Simulation summary

When Sc5In2N7 [C2/m] (C2/m order with 33% unlike pairs) is calculated with vdW-DF-cx, the energy per atom referenced to the C2/m-ordered phase with 38% unlike pairs is 2.956 meV per atom.